Computed values

CNTh in C2/m, #12 by DFT (r2SCAN) → crystallographic density Dx 8.42 g/cm³, energy relative to competing phases 30 meV per atom, cohesive energy 7.26 eV per atom
Cu₇Zr₂ in C2/m, #12 by DFT (r2SCAN) → calculated Eg 0.0 eV